First-principles data

When La4CoZn3 (P4/mmm) is calculated with DFT (r2SCAN), the imaginary part of the interband dielectric function at 3 eV is 9.8 and the imaginary part of the interband dielectric function at 5 eV is 6.0. We ran DFT (r2SCAN) on hexagonal TiIrGe (#190) and found that its imaginary part of the interband dielectric function at 3 eV is 24 and its imaginary part of the interband dielectric function at 5 eV is 13. When monoclinic Ba2Au2In (#15) is calculated with DFT (r2SCAN), the imaginary part of the interband dielectric function at 3 eV is 4.4 and the imaginary part of the interband dielectric function at 5 eV is 6.1. We ran DFT (r2SCAN) on tetragonal BaPdCuGa2 (#129) and found that its imaginary part of the interband dielectric function at 3 eV is 5.9 and its imaginary part of the interband dielectric function at 5 eV is 5.5.